DFT results

According to rVV10, PNO$_2$H$_6$ (space group C2/m, No. 12) has a formation energy from the elements of 0.35 eV/atom. In experiments on PNO2H6 (Cmme), the formation enthalpy is -180 kcal/mol (298 K). At the PET-OMat-S (machine-learned potential) level, Al$_6$Cd$_2$ZnW$_3$ (space group Fmmm, No. 69) shows a formation energy from the elements of 0.09 eV/atom. According to PET-OMat-S (machine-learned potential), GaCuZr (space group F-43m, No. 216) has a formation energy from the elements of -0.37 eV/atom. According to LDA+SOC, BeK$_2$RbCsAs$_2$ (space group R3m, No. 160) has a formation energy from the elements of -0.42 eV/atom. According to WC, ordered ScP$_{0.25}$As$_{0.25}$Sb$_{0.5}$ (space group P2/m, No. 10) (remark: doubtful: it includes the strain energy of another functional's geometry) has a formation energy from the elements of -1.22 eV/atom. According to TM, Ga$_2$CrTe$_4$ (space group P-3m1, No. 164) (remark: doubtful: it includes the strain energy of another functional's geometry) has a formation energy from the elements of -0.23 eV/atom. According to vdW-DF-cx, BiSc$_4$Te$_4$ (space group C2/m, No. 12) (remark: doubtful: it includes the strain energy of another functional's geometry) has a formation energy from the elements of -1.17 eV/atom. According to PBEsol, BaRbSb (space group F-43m, No. 216) has a formation energy from the elements of -0.71 eV/atom. According to PBEsol, Pb$_3$Ge$_7$ (space group R3m, No. 160) has a formation energy from the elements of 0.19 eV/atom. At the WC level, Zn$_4$HfY (space group P4/mmm, No. 123) shows a formation energy from the elements of -0.18 eV/atom. At the PET-MAD-S 1.6 (machine-learned potential) level, TiRuCN (space group I-4m2) shows a formation energy from the elements of -0.42 eV/atom. According to HSE06, SnCuO$_3$ (space group Pnma, No. 62) has a formation energy from the elements of -1.13 eV/atom.